{"compound": "β-ZrF4(100) surface", "system": "ligand transfer F* + Al(CH3)3 → CH3* + AlF(CH3)2, which hands CH3 to a top Zr atom (originally bonded to 6 F), 1.54 nm² cell", "method": "rev-vdW-DF2//r2SCAN+rVV10", "remark": "not checked against measurements", "energy of the most stable bound state found, relative to the separated reactants [eV]": -1.43, "energy change from the most tightly bound state found to the separated products [eV]": 1.72}
{"compound": "GaN(0001), with three F for every four top Ga atoms", "system": "ligand transfer F* + Si(CH3)4 → CH3* + SiF(CH3)3, which hands CH3 to a top Ga atom (originally bonded to 3 N and 3 F), 1.40 nm² cell", "method": "RPBE//r2SCAN+rVV10", "remark": "not checked against measurements; the polar slab has an unscreened field", "energy of the most stable bound state found, relative to the separated reactants [eV]": -0.99}
{"compound": "(0001) facet of LaF3", "system": "ligand transfer F* + HBr → Br* + HF, which hands Br to a top La atom (originally bonded to 9 F), 1.33 nm² cell", "method": "HSE06-D3(BJ)//r2SCAN+rVV10", "remark": "not checked against measurements", "energy of the most stable bound state found, relative to the separated reactants [eV]": -1.21, "energy change from the most tightly bound state found to the separated products [eV]": 0.79}
{"compound": "fluorinated β-Ga2O3(010) with 11.6 F/nm²", "system": "ligand transfer F* + TiCl4 → Cl* + TiFCl3, which hands Cl to a top Ga atom (originally bonded to 3 F and 2 O), 1.37 nm² cell", "method": "rev-vdW-DF2//r2SCAN+rVV10", "remark": "not checked against measurements; the surface is metastable, as it has a lower form", "energy of the most stable bound state found, relative to the separated reactants [eV]": -1.60, "energy change from the most tightly bound state found to the separated products [eV]": 1.00}
{"compound": "(110) facet of ZnF2", "system": "ligand transfer F* + SiHCl(CH3)2 → Cl* + SiHF(CH3)2, which hands Cl to a top Zn atom (originally bonded to 5 F), 1.65 nm² cell", "method": "HSE06-D3(BJ)//r2SCAN+rVV10", "remark": "not checked against measurements", "energy of the most stable bound state found, relative to the separated reactants [eV]": -1.74, "energy change from the most tightly bound state found to the separated products [eV]": 1.06}
{"compound": "GaF3 (amorphous)", "system": "ligand transfer F* + SiCl2(CH3)2 → Cl* + SiFCl(CH3)2, which hands Cl to a top Ga atom (originally bonded to 5 F), 1.39 nm² cell", "method": "ωB97M-V//r2SCAN+rVV10", "remark": "not checked against measurements; one site of one small amorphous model", "energy of the most stable bound state found, relative to the separated reactants [eV]": -1.46, "energy change from the most tightly bound state found to the separated products [eV]": 0.61}
{"compound": "a-Al2O3 surface, F surface density 7.2 nm⁻²", "system": "ligand transfer F* + SiCl2(CH3)2 → Cl* + SiFCl(CH3)2, which hands Cl to a top Al atom (originally bonded to 2 O and 2 F), 1.11 nm² cell", "method": "r2SCAN+rVV10", "remark": "not checked against measurements; one patch of a glass that a learned potential made; the surface is metastable, as it has a lower form", "energy of the most stable bound state found, relative to the separated reactants [eV]": -1.26, "energy change from the most tightly bound state found to the separated products [eV]": 1.02}
{"compound": "ScF3(100) (5-fold-coordinated site)", "system": "ligand transfer F* + HCl → Cl* + HF, which hands Cl to a top Sc atom (originally bonded to 5 F), 1.62 nm² cell", "method": "rev-vdW-DF2//r2SCAN+rVV10", "remark": "not checked against measurements", "energy of the most stable bound state found, relative to the separated reactants [eV]": -1.08, "energy change from the most tightly bound state found to the separated products [eV]": 1.22}
{"compound": "α-AlF3(01-12) + 1 AlF3", "system": "ligand transfer F* + NbCl5 → Cl* + NbFCl4, which hands Cl to the added Al atom (originally bonded to 5 F), 1.92 nm² cell", "method": "HSE06-D3(BJ)//r2SCAN+rVV10", "remark": "not checked against measurements", "energy of the most stable bound state found, relative to the separated reactants [eV]": -1.80, "energy change from the most tightly bound state found to the separated products [eV]": 1.88}
{"compound": "fluorinated (10-10)-oriented wurtzite ZnO, fluorine areal density 11.9×10¹⁴ cm⁻²", "system": "ligand transfer F* + SiCl3(CH3) → Cl* + SiFCl2(CH3), which hands Cl to a top Zn atom (originally bonded to 4 F and 1 O), 1.34 nm² cell", "method": "r2SCAN+rVV10", "remark": "not checked against measurements; the surface is metastable, as it has a lower form", "energy of the most stable bound state found, relative to the separated reactants [eV]": -1.73, "energy change from the most tightly bound state found to the separated products [eV]": 0.67}
{"compound": "fluorinated anatase TiO2(101) (10.3 F nm⁻²)", "system": "ligand transfer F* + AlCl(CH3)2 → CH3* + AlFCl(CH3), which hands CH3 to a top Ti atom (originally bonded to 4 O and 2 F), 1.16 nm² cell", "method": "RPBE//r2SCAN+rVV10", "remark": "not checked against measurements", "energy of the most stable bound state found, relative to the separated reactants [eV]": 0.17, "energy change from the most tightly bound state found to the separated products [eV]": 0.02}
{"compound": "HfF4 (amorphous)", "system": "ligand transfer F* + Al(CH3)3 → CH3* + AlF(CH3)2, which hands CH3 to a top Hf atom (originally bonded to 6 F), 1.39 nm² cell", "method": "RPBE//r2SCAN+rVV10", "remark": "not checked against measurements; one site of one small amorphous model", "energy of the most stable bound state found, relative to the separated reactants [eV]": -0.38, "energy change from the most tightly bound state found to the separated products [eV]": 0.53}